Simulation summary

1. 2H-MoS2 (P63/mmc), interstitial Si: r2SCAN+rVV10 (remark: this charge state isn't settled) Q_Bader(Si), q = 0 1.45 e
2. ferroelectric lithium tantalate, Si_i: r2SCAN meta-GGA Q_Bader(Si), q = +2 2.42 e